Within r2SCAN+U, Cl₈NaNpSn₂ in No. 2 is found to have an abs(m_spin) on Np (SOC) of 3.58 μB and a net μ_spin (SOC) of 3.88 μB per formula unit.
Cs2AuHCl6 in I4/mmm was studied in r2SCAN+rVV10 shifted to the HSE06 gap, where its n(0) equals 1.91, its electronic part of the relative permittivity (εel) equals 3.67, its refractive index n (λ = 589 nm) equals 2.03, its birefringence Δn at long wavelengths equals 0.208, its Δn at 589 nm equals 0.311 and its Abbe number equals 8.2.